First-principles data

1. ScInS2 (P63/mmc), -4.5% biaxial strain in the (0001) plane, other dimensions held: r2SCAN lowest optical phonon at the zone centre (negative if imaginary) 35.22 cm⁻¹
2. W3MoS8 (P-6m2): GFN1-xTB (tight binding) (remark: doubtful: it relaxed to a cell whose proportions differ from the given one's by over 8%) lowest optical phonon at the zone centre (negative if imaginary) 14.68 cm⁻¹
3. HgGaSbTe (R3m): r2SCAN lowest optical phonon at the zone centre (negative if imaginary) 26.35 cm⁻¹, lattice thermal conductivity across the c axis at 300 K 2.487 W/(m K)
4. ordered Cd<sub>0.8</sub>Zn<sub>0.2</sub>Te (R3m, rhombohedral): PBEsol lowest optical phonon at the zone centre (negative if imaginary) 21.48 cm⁻¹
5. Y2N (R-3m), on the lattice of In2N: PET-MAD-S 1.6 (machine-learned potential) lowest optical phonon at the zone centre (negative if imaginary) 20.48 cm⁻¹
6. AuCuBr<sub>6</sub> (R-3, rhombohedral): PBEsol lowest optical phonon at the zone centre (negative if imaginary) 36.46 cm⁻¹
7. Fe<sub>7</sub>Al<sub>2</sub> (P-3m1, trigonal): MEAM (force field) lowest optical phonon at the zone centre (negative if imaginary) 105.4 cm⁻¹
8. TaAu (P4/nmm, tetragonal), +1.2% [100] uniaxial strain: PET-OMAD-S (machine-learned potential) lowest optical phonon at the zone centre (negative if imaginary) 52.09 cm⁻¹
9. TaNbCo<sub>4</sub>Al<sub>6</sub> (I4/mmm, tetragonal), -1% (100) biaxial strain: PBEsol lowest optical phonon at the zone centre (negative if imaginary) 121.1 cm⁻¹
10. MgZn4S4Se (R3m), +1% biaxial strain in the (0001) plane: PBEsol lowest optical phonon at the zone centre (negative if imaginary) 41.52 cm⁻¹, mean electronic relative permittivity 5.894, long-wavelength refractive index (mean over directions) 2.428, birefringence (extraordinary less ordinary index) -0.042
11. InSbO<sub>4</sub> (F-43m, cubic): SevenNet-0 (machine-learned potential) lowest optical phonon at the zone centre (negative if imaginary) -126.5 cm⁻¹
12. CaIr2SiGe (I4mm): PBEsol lowest optical phonon at the zone centre (negative if imaginary) 124.0 cm⁻¹
13. Ta<sub>8</sub>Al (I4/mmm, tetragonal), -0.5% (001) biaxial strain: r2SCAN lowest optical phonon at the zone centre (negative if imaginary) 70.85 cm⁻¹
14. KAlTe<sub>2</sub> (C2, monoclinic): PBEsol lowest optical phonon at the zone centre (negative if imaginary) 27.95 cm⁻¹, mean electronic relative permittivity 4.410, long-wavelength refractive index (mean over directions) 2.100
15. IrGe (P2<sub>1</sub>3, cubic): optB88-vdW lowest optical phonon at the zone centre (negative if imaginary) 73.73 cm⁻¹
16. Ti<sub>4</sub>MoWC<sub>4</sub> (Pm, monoclinic): r2SCAN lowest optical phonon at the zone centre (negative if imaginary) 129.5 cm⁻¹